{"compound": "ZrSiTe", "system": "sheet", "method": "WC", "theoretical band gap [eV]": 0.00}
{"compound": "LaNi2Ge2", "space_group": "I4/mmm", "system": "-0.5% uniaxial strain along [001]", "method": "DFT (LDA)", "mean atomic volume [A^3/atom]": 16.5}
{"compound": "GaAl2N3", "space_group": "P3m1", "method": "DFT-PBEsol", "lowest optical phonon frequency at Γ (imaginary shown as negative) [cm^-1]": 144.6}
{"compound": "Ge2HfO8Ti", "space_group": "#119", "system": "same cell size and shape as HfZrGe2O8", "method": "DFT-PBE", "average nearest-neighbor distance ⟨d_NN⟩ [Å]": 1.851, "⟨d_NN⟩ (Ti site, 8-fold coordination) [Å]": 2.188}
{"compound": "Ruddlesden-Popper O4SnSr2", "space_group": "#139", "system": "under an applied pressure of 4 GPa", "experiment": "O4SnSr2 (K2MgF4 type, I4/mmm) at ambient pressure: a = 4.037, c = 12.53 Å", "method": "DFT-PBE", "unit cell dimension a [Å]": 4.067, "unit-cell parameter c [Å]": 12.59, "theoretical density [g/cm³]": 5.709, "average nearest-neighbor distance ⟨d_NN⟩ [Å]": 2.143, "⟨d_NN⟩ (Sn site, 6-fold coordination) [Å]": 2.047}
{"compound": "Co3GeSi2", "space_group": "#65", "method": "DFT-PBEsol", "mean atomic volume [A^3/atom]": 11.0}
{"compound": "SnGeSi2O8", "space_group": "C2", "system": "+2.4% biaxial strain in the (001) plane", "method": "DFT-PBEsol", "m_h* (harmonic average over directions) [m_e]": 3.485, "E(ε) − E(0) [meV atom⁻¹]": 1.180, "avg. in-plane stress (+ = tension) [GPa]": 0.792}
{"compound": "NaLiTa2O6", "space_group": "R3", "system": "-4.5% uniaxial strain along [11-20]", "method": "DFT-PBE", "unit-cell parameter c [Å]": 14.08, "theoretical density [g/cm³]": 7.107, "average nearest-neighbor distance ⟨d_NN⟩ [Å]": 1.971, "shortest O–neighbor distance in the first coordination shell [Å]": 1.904, "largest O–ligand distance in the first coordination shell [Å]": 2.275, "mean lateral strain ε_lat [%]": 1.055}